First-principles data

Crystal  Space group  Case  Theory  Remark  Result
Mg<sub>3</sub>In<sub>2</sub>Ga  -  slab cut parallel to the (010) plane, approximately 14 Å in thickness, {110}-oriented with respect to the parent tetragonal axes  PBEsol  -  lattice constant a 4.490 Å; lattice constant b 8.352 Å; mean distance to the nearest neighbour 2.993 Å; height between the outermost atoms 11.65 Å
NbCoB<sub>2</sub>  Pnma  Co-site Rh, 1 in every 8 substituted  AM05  doubtful: it includes the strain energy of another functional's geometry  substitution energy 0.8 eV
SrZnAsF  P4/nmm  -  HSE06  -  volume 19 Å³ per atom
BaFeTeO<sub>6</sub>  P312  (11-20) slab, 5.1 Å slab  HLE16  -  largest spin moment on one atom 3.200 μB
natrochalcite-type NaH<sub>3</sub>Co<sub>2</sub>Mo<sub>2</sub>O<sub>10</sub>  -  O-site N (next to 1 Mo), 1 in every 20 substituted  HSE06  -  lattice constant a 9.360 Å; lattice constant b 6.403 Å; lattice constant c 7.661 Å; mean distance from the doped site to its nearest neighbour 1.797 Å; change in volume per atom 0.156 %
Ca<sub>6</sub>Pd<sub>2</sub>Ge  P-62m  (10-10) slab, 6.7 Å slab  PBEsol  -  surface energy 0.6 J/m²
Cs2PtCl4  P4/mmm  neutral Cs vacancy, 28-atom host supercell, chemical potentials taken from the elemental phases  MS-B86bl  doubtful: it includes the strain energy of another functional's geometry  defect formation energy 4.1 eV
ZrSn<sub>2</sub>S<sub>2</sub>Se<sub>4</sub>  Cm  two-dimensional structure, 1-layer slab  HSE06+D3  doubtful  electron affinity 5.4 eV
Sr<sub>2</sub>Au<sub>2</sub>PAs  P-6m2  neutral P-on-As antisite defect, supercell of 24 atoms  r2SCAN  -  calculated gap between filled and empty levels 0.000 eV
Fe<sub>5</sub>Co<sub>3</sub>Pt<sub>8</sub>  Pm  Fe-site Ru (site 3 of 5), 1 in every 10 substituted  r2SCAN  -  substitution energy 1.0 eV
Bi<sub>2</sub>Si<sub>3</sub>O<sub>9</sub>  P6<sub>3</sub>/m  Si-site Mn, 1 in every 6 substituted  HISS  -  calculated widest gap near the Fermi level 3.479 eV; calculated gap between filled and empty levels 3.479 eV; net spin moment of the cell 3 μB; largest spin moment on one atom 2.488 μB
FeIr2Pt  -  (100) film, about 8 Å thick, with Mn for the outermost Fe  PBEsol  -  density of states within about 0.2 eV of the Fermi level 1.013 states/eV per atom; spin polarisation near the Fermi level 6.24 %; largest spin moment on one atom 3.777 μB
ZrPtSi<sub>2</sub>  Cmcm  (001) slab, 9.8 Å slab  HISS  -  calculated band gap 0.0 eV
InSn<sub>2</sub>Br<sub>5</sub>  Fmmm  In-site Zn, 1 in every 4 substituted  HSE06  doubtful: it includes the strain energy of another functional's geometry  substitution energy 1.9 eV
GaAl<sub>3</sub>P<sub>2</sub>Sb<sub>2</sub>  Cm  (010) slab, 10.3 Å slab  r2SCAN  -  calculated band gap 1.1 eV
Bi<sub>3</sub>Te<sub>2</sub>Se<sub>2</sub>  C2/m  (110) slab, 12.5 Å slab  HSE06  -  work function 4.1 eV